crystal, symmetry, system, functional, computed smallest direct gap [eV]
LiTaIrAl, F-43m, at 12 GPa, hybrid DFT (HSE06), 2.131
AgRhSe₂, R3m, using the KRhSe₂ cell parameters, TASK, 0.627